| formula | space group | functional | remark | top zone-centre optical mode [1/cm] |
|---|---|---|---|---|
| SrCoTeO5 | C2/c | PBEsol | without LO-TO splitting | 620 |